Q: What does r2SCAN+rVV10 give for Ca$_2$PbSnCl$_8$ in P2/m, #10?
A: The electric field gradient V$_{zz}$ at Sn is -1.47 ×10²¹ V/m² and the EFG asymmetry parameter η at the Sn site is 0.94.

Q: What does r2SCAN+rVV10 give for FrPtSb in P2$_1$/c, #14?
A: The electric field gradient V$_{zz}$ at Fr is -13.5 ×10²¹ V/m², the EFG asymmetry parameter η at the Fr site is 0.94, the electric field gradient V$_{zz}$ at Sb is -15.7 ×10²¹ V/m², the EFG asymmetry parameter η at the Sb site is 0.39, the magnitude of the Sb quadrupole coupling constant is 207 MHz and the highest Sb NQR frequency is 60.2 MHz.

Q: What does r2SCAN+rVV10 give for Sr$_6$Bi$_2$ON in Fm-3m, #225?
A: The electric field gradient V$_{zz}$ at N is 0.00 ×10²¹ V/m².

Task: estimate the r2SCAN result for TaV$_8$W$_3$ in P3m1, #156.
Answer: electric field gradient V$_{zz}$ at Ta 4.03 ×10²¹ V/m², EFG asymmetry parameter η at the Ta site 0.00, magnitude of the Ta quadrupole coupling constant 309 MHz and highest Ta NQR frequency 66.2 MHz